First-principles data

When K2GaAlSn4 [Cc] (temperature: 600, bands: hse06, carriers: holes, doping: 19) is calculated with phonons at Γ and the response to a field (r2SCAN), the static permittivity, as AMSET was given it is 21.3 and the polar phonon's effective energy is 8 meV.
When HgZnGeTe4 [I-4] (temperature: 600, bands: hse06, carriers: electrons, doping: 19) is calculated with phonons at Γ and the response to a field (r2SCAN+rVV10), the static permittivity, as AMSET was given it is 15.6 and the polar phonon's effective energy is 14 meV.
When Tl2PbS2 [R-3m, #166] (temperature: 900, bands: hse06, carriers: holes, doping: 19) is calculated with phonons at Γ and the response to a field (r2SCAN+rVV10), the static permittivity, as AMSET was given it is 48.1 and the polar phonon's effective energy is 25 meV.
We ran phonons at Γ and the response to a field (r2SCAN) on Sn17Ge6 [I-43m] (temperature: 300, bands: hse06, carriers: holes, doping: 19) and found that its static permittivity, as AMSET was given it is 16.6 and its polar phonon's effective energy is 18 meV.
We ran phonons at Γ and the response to a field (r2SCAN+rVV10) on Bi4Te5S [R-3m, #166] (temperature: 300, bands: hse06, carriers: electrons, doping: 19) and found that its static permittivity, as AMSET was given it is 69.4 and its polar phonon's effective energy is 19 meV.
When LiBa6ScTe4S6 [P-3, #147] (temperature: 600, bands: hse06, carriers: electrons, doping: 19) is calculated with phonons at Γ and the response to a field (r2SCAN+rVV10), the static permittivity, as AMSET was given it is 14.4 and the polar phonon's effective energy is 23 meV.
We ran phonons at Γ and the response to a field (r2SCAN+rVV10) on Ba2ThTe4 [Pbam] (temperature: 900, bands: hse06, carriers: electrons, doping: 19) and found that its static permittivity, as AMSET was given it is 12.9 and its polar phonon's effective energy is 17 meV.
When InRhS3 [I4_1/amd, #141] (temperature: 600, bands: hse06, carriers: electrons, doping: 19) is calculated with phonons at Γ and the response to a field (r2SCAN), the static permittivity, as AMSET was given it is 13.4 and the polar phonon's effective energy is 21 meV.
We ran phonons at Γ and the response to a field (r2SCAN+rVV10) on Sr2ZnAs2 [Ibam, #72] (temperature: 600, bands: hse06, carriers: holes, doping: 19) and found that its static permittivity, as AMSET was given it is 17.7 and its polar phonon's effective energy is 24 meV.
When CdZnSb4 [P4_1, #76] (temperature: 600, bands: hse06, carriers: electrons, doping: 19) is calculated with phonons at Γ and the response to a field (r2SCAN+rVV10), the static permittivity, as AMSET was given it is 13.6 and the polar phonon's effective energy is 15 meV.
When ZnSb2 [Pna21] (temperature: 600, bands: hse06, carriers: electrons, doping: 19) is calculated with phonons at Γ and the response to a field (r2SCAN), the static permittivity, as AMSET was given it is 13.6 and the polar phonon's effective energy is 19 meV.
We ran phonons at Γ and the response to a field (r2SCAN+rVV10) on KMgBi [P4/nmm] (temperature: 900, bands: hse06, carriers: holes, doping: 19) and found that its static permittivity, as AMSET was given it is 12.3 and its polar phonon's effective energy is 19 meV.